First-principles data

When orthorhombic NiCoGe<sub>2</sub> (space group No. 31) is calculated with r²SCAN, the electronic density of states near the Fermi level (within about 0.2 eV) is 0.343 states/eV per atom.